| Compound | Case | Theory | Remark | In 3d core-level binding energy shift relative to the In average in the defect-free film [eV] |
|---|---|---|---|---|
| amorphous InGaZnO₄ (a-InGaZnO₄) | In atom (with a share of the trapped electrons; neighbours O at 2.07, 2.19, 2.33 and 2.43 Å; nearest metal In at 2.92 Å; 2.65 Å from the defect) at interstitial H (charge -1; as a hydroxyl; nearest metals Zn at 2.4 Å, Ga at 2.6 Å, In at 2.6 Å, In at 2.9 Å and Zn at 3.2 Å) | HSE06 ΔSCF on r2SCAN geometries | not checked against measurements; a learned potential made the glass; it may ionize in a larger cell; metals trap two of the electrons, and in HSE06 such forms are almost never as stable as charge +1; includes a lasting rearrangement of the glass; without the cell's charged background, about 0.2 eV higher per unit of positive charge | -0.68 |